Calculated properties

| compound | system | method | remark | result |
|---|---|---|---|---|
| gas-phase conversion of MoCl₄ to Mo(CH₃S)Cl₃ via protonolysis by CH₃SH with release of HCl | - | ωB97M-V//ωB97X-D3(BJ) | this method missed its lab check on activation energies | activation enthalpy at 298 K (from separated reactants, triplet path) 25.9 kJ/mol |
| abstraction by H in the gas phase, Al(CH₃CH(CH₃)O)(CH₃)₂ + H → Al(CH₃CH(CH₂)O)(CH₃)₂ + H₂ | - | r2SCAN-D4//ωB97X-D3(BJ) | the same calculation in ωB97M-V missed its lab check on activation energies | activation enthalpy at 298 K (from separated reactants, doublet path) 2.6 kJ/mol |
| gas-phase conversion of SiCl₄ to PH₂SiCl₃ via protonolysis by PH₃ with release of HCl | - | ωB97M-V//ωB97X-D3(BJ) | this method missed its lab check on activation energies | activation enthalpy at 298 K (from separated reactants, singlet path) 184.0 kJ/mol |
| gas-phase ligand exchange GeH4 + Al(N(CH3)2)3 → GeH3N(CH3)2 + AlH(N(CH3)2)2 | - | PBE0-D3(BJ)//ωB97X-D3(BJ) | not checked against measurements; the saddle lies below the separated products | activation enthalpy at 298 K (from separated reactants, singlet path) 40.5 kJ/mol |
| the gas-phase protolysis HfCl4 + CH3C(O)OH → Hf(CH3C(O)O)Cl3 + HCl | - | r2SCAN-D4//ωB97X-D3(BJ) | the same calculation in ωB97M-V missed its lab check on activation energies; the saddle lies below the separated products | activation enthalpy at 298 K (from separated reactants, singlet path) -20.6 kJ/mol |
| the gas-phase protolysis SiH3CH3 + H2 → SiH4 + CH4 | - | r2SCAN-D4//ωB97X-D3(BJ) | the same calculation in ωB97M-V missed its lab check on activation energies | activation enthalpy at 298 K (from separated reactants, singlet path) 286.8 kJ/mol |
| gas-phase oxidative addition WCp2 + Cl2 → WCp2Cl2 | - | r2SCAN-D4//ωB97X-D3(BJ) | the same calculation in ωB97M-V missed its lab check on activation energies; spin-contaminated; strong spin-orbit coupling is left out | activation enthalpy at 298 K (from separated reactants, singlet path) 6.4 kJ/mol |
| the gas-phase ligand exchange TaH3(CH3O)2 + AlH3 → TaH4(CH3O) + AlH2(CH3O) | - | ωB97M-V//ωB97X-D3(BJ) | not checked against measurements; the saddle lies below the separated products | activation enthalpy at 298 K (from separated reactants, singlet path) -75.8 kJ/mol |
| the gas-phase protolysis W(CH3)5(OH) + H2O → W(CH3)4(OH)2 + CH4 | - | ωB97M-V//ωB97X-D3(BJ) | this method missed its lab check on activation energies | activation enthalpy at 298 K (from separated reactants, singlet path) 39.0 kJ/mol |
| the gas-phase oxidative addition IrH(PF3)3 + NH3 → IrH2(NH2)(PF3)3 | - | r2SCAN-D4//ωB97X-D3(BJ) | the same calculation in ωB97M-V missed its lab check on activation energies; the saddle lies below the product; strong spin-orbit coupling is left out | activation enthalpy at 298 K (from separated reactants, singlet path) 72.1 kJ/mol |
| gas-phase conversion of SnClI to SnI₂ via protonolysis by HI with release of HCl | - | PBE0-D3(BJ)//ωB97X-D3(BJ) | the same calculation in ωB97M-V missed its lab check on activation energies; the saddle lies below the separated products | activation enthalpy at 298 K (from separated reactants, singlet path) -27.4 kJ/mol |
| the gas-phase abstraction Ir(Me-amd)(CO)2 + OH → Ir(CH3NC(CH2)NCH3)(CO)2 + H2O | Me-amd: N,N'-dimethylacetamidinate | PBE0-D3(BJ)//ωB97X-D3(BJ) | the same calculation in ωB97M-V missed its lab check on activation energies | activation enthalpy at 298 K (from separated reactants, doublet path) -25.8 kJ/mol |
| gas-phase conversion of Mo(CH₂CHCH₂)₄ to Mo(CH₂CHCH₂)₃(NH₂NH) via protonolysis by N₂H₄ with release of CH₃CHCH₂ | - | r2SCAN-D4//ωB97X-D3(BJ) | the same calculation in ωB97M-V missed its lab check on activation energies | activation enthalpy at 298 K (from separated reactants, singlet path) 60.5 kJ/mol |
| the gas-phase protolysis ZrF4 + HBr → ZrBrF3 + HF | - | PBE0-D3(BJ)//ωB97X-D3(BJ) | the same calculation in ωB97M-V missed its lab check on activation energies; the saddle lies below the separated products | activation enthalpy at 298 K (from separated reactants, singlet path) 9.7 kJ/mol |
| the gas-phase protolysis TaH2Cl3 + H2 → TaH3Cl2 + HCl | - | ωB97M-V//ωB97X-D3(BJ) | this method missed its lab check on activation energies; the saddle lies below the separated products | activation enthalpy at 298 K (from separated reactants, singlet path) 124.7 kJ/mol |
| gas-phase conversion of Ga(CH₃)₂F to Ga(CH₃)F₂ via protonolysis by HF with release of CH₄ | - | ωB97M-V//ωB97X-D3(BJ) | this method missed its lab check on activation energies | activation enthalpy at 298 K (from separated reactants, singlet path) 26.5 kJ/mol |
| bimolecular gas-phase exchange GeH₄ + Al(CH₃)₂Cl → GeH₃Cl + AlH(CH₃)₂ | - | PBE0-D3(BJ)//ωB97X-D3(BJ) | not checked against measurements; the saddle lies below the separated products | activation enthalpy at 298 K (from separated reactants, singlet path) 88.5 kJ/mol |
| gas-phase protolysis Ru(acac)2(CO)2 + H2O2 → Ru(acac)(OOH)(CO)2 + Hacac | Hacac: acetylacetone (enol), acac: acetylacetonate | ωB97M-V//ωB97X-D3(BJ) | this method missed its lab check on activation energies; the saddle lies below the separated products; part of the path wasn't followed, so the barrier may be higher | activation enthalpy at 298 K (from separated reactants, singlet path) 23.4 kJ/mol |
| homogeneous gas reaction in which Ru(C₆H₆) oxidatively adds HBr to afford RuH(C₆H₆)Br | - | PBE0-D3(BJ)//ωB97X-D3(BJ) (ωB97X-V for some structures) | the same calculation in ωB97M-V missed its lab check on activation energies; spin-contaminated | activation enthalpy at 298 K (from separated reactants, singlet path) -20.6 kJ/mol |
| gas-phase ligand exchange Pt(CH3)2(cod) + SiH3N(CH3)2 → Pt(N(CH3)2)(CH3)(cod) + SiH3CH3 | cod: 1,5-cyclooctadiene | PBE0-D3(BJ)//ωB97X-D3(BJ) | not checked against measurements | activation enthalpy at 298 K (from separated reactants, singlet path) 144.3 kJ/mol |
| gas-phase conversion of Ga(CH₃)₂(NH₂) to Ga(CH₃)(NH₂)₂ via protonolysis by NH₃ with release of CH₄ | - | CCSD(T)//ωB97X-D3(BJ) | the same calculation in ωB97M-V missed its lab check on activation energies; its basis overbinds saddles with such heavy atoms, so the barrier is probably too low | activation enthalpy at 298 K (from separated reactants, singlet path) 93.4 kJ/mol |
| gas-phase conversion of SnCl₃I to SnCl₂I₂ via protonolysis by HI with release of HCl | - | PW6B95-D3(BJ)//ωB97X-D3(BJ) | the same calculation in ωB97M-V missed its lab check on activation energies | activation enthalpy at 298 K (from separated reactants, singlet path) 64.7 kJ/mol |
| gas-phase reaction of Al(CH₃CH(CH₃)O)(CH₃)Cl with HCl to form Al(CH₃CH(CH₃)O)Cl₂ and CH₄ | - | CCSD(T)//ωB97X-D3(BJ) | the same calculation in ωB97M-V missed its lab check on activation energies | activation enthalpy at 298 K (from separated reactants, singlet path) 22.7 kJ/mol |
| protonolysis channel of the gas-phase RuF₅ + HN(CH₃)₂ reaction leading to Ru(N(CH₃)₂)F₄ + HF | - | ωB97M-V//ωB97X-D3(BJ) | this method missed its lab check on activation energies; spin-contaminated | activation enthalpy at 298 K (from separated reactants, doublet path) -50.1 kJ/mol |